According to r2SCAN, Cu2GaAlTe4 (space group I-4) has an average volume per atom of 27.4 Å^3/atom.

According to r2SCAN, a (01-15)-oriented surface of Al3 Ni1 Zr2 (space group R-3m) has a γ_surf of 2.02 J m-2.

According to r²SCAN+rVV10, a (102)-oriented surface of antimony selenide iodide (SbSeI) (space group Pnma) has a γ_surf of 0.25 J m-2.

According to r2SCAN, the (11-21) surface of HoPdAl (space group P-62m) has a meta-GGA (r2SCAN) adsorption energy for *F of -2.803 eV.

At the r2SCAN level, a (012)-oriented surface of Ag1 K2 Nb1 S4 (space group Fddd) shows a γ_surf of 0.18 J m-2.

According to G0W0@r²SCAN (with r²SCAN's spin-orbit coupling added), Hf1 Mg1 N2 (space group R-3m) has a calculated G0W0+SOC direct band gap of 3.52 eV and a smallest vertical gap minus band gap by single-shot GW including spin-orbit effects of 1.18 eV.

At the r2SCAN level, a (112)-oriented surface of B1 La2 Pt4 (space group C2/m) (remark: perhaps lowered by a distortion) shows a γ_surf of 0.95 J m-2.

According to r²SCAN+rVV10, Cu2 S2 Se2 Si1 Zn1 (space group C2) has a density of 4.79 g/cc, an energy relative to competing phases of 9 meV/atom and an energy of cohesion of 3.85 eV/atom.

At the PBEsol level, a (111)-oriented surface of Ba2 Ge3 Pd1 (space group Fmmm) shows a γ_surf of 0.65 J m-2.

At the HSE06 level, Ga2 Mg1 N4 Sn1 (space group I-42m) shows a calculated Eg of 2.43 eV.

According to r2SCAN, LiAsO3 (space group R3c) has an energy gain upon hole self-trapping of 0.551 eV and an ε_STH − ε_VBM of 1.66 eV.

At the r2SCAN level, Al1 Mn5 (space group Cmmm) (remark: the magnetic order is undecided) shows a maximum magnetic moment on an individual atom of 3.68 Bohr magnetons, a μ_0M_s of 0.28 T and an unsigned degree of spin polarisation at EF of 11 %.

According to r²SCAN+U, Cr2 Li1 O8 Sc1 (space group I-4m2) has an elastic shear modulus of 31 GPa and an E of 84 GPa.

According to r2SCAN, Zn2SiO4-III (space group Pnma) has an elastic shear modulus of 38 GPa and an E of 99 GPa.

According to derived from a search for surface states (r²SCAN+rVV10), Cd3BeSe4 (space group P-43m) has a bulk bandgap retention at the surface with a semilocal functional of 96 %.

At the HSEsol level, Ge1 O5 Sn3 (space group P21) shows an average volume per atom of 15.9 Å^3/atom.

According to HSE06, Ba2YNbO6 (space group Fm-3m) has a smallest HSE06 direct gap between the first and second conduction bands near the band edge (up to 5 eV) of 0.00 eV.

At the r2SCAN level, Pd1 Sc3 Si3 (space group Pnma) shows a density of 4.45 g/cc, an energy relative to competing phases of -17 meV/atom, an energy of cohesion of 5.26 eV/atom and a density of states at the Fermi level of 0.50 per eV per atom.

According to r²SCAN+rVV10, Mo2 O9 Zn3 (space group P21/m) has a density of 4.42 g/cc, an energy relative to competing phases of 44 meV/atom and an energy of cohesion of 4.98 eV/atom.

At the r2SCAN level, Li2CaO2 (space group P-3m1) shows a formation energy of -2.45 eV/atom.

At the r²SCANh level, anatase (titanium(IV) oxide) shows a calculated minimum direct energy gap of 3.74 eV, a density of 3.91 g/cc and an energy relative to competing phases of -156 meV/atom. As measured, it has a smallest direct gap of 3.5 eV (anatase) and a density of 3.893 g/cm³ (anatase, 298 K, X-ray diffraction).

According to LDA, O1 Sc6 Zr2 (space group C2/m) (compare: mixture) has a DFT-LDA atomic volume of 19.52 Å^3/atom, a formation energy in the local density approximation of -0.724 eV/atom and a highest LDA on-site magnetic moment of 0.00 Bohr magnetons.

According to r2SCAN, a (02-21)-oriented surface of Ga3 Li2 O8 Sb1 (space group R-3m) (remark: may be polar) has a γ_surf of 1.52 J m-2.

At the r2SCAN level, Al6 Bi1 In17 O36 (space group P1) shows an average volume per atom of 12.0 Å^3/atom.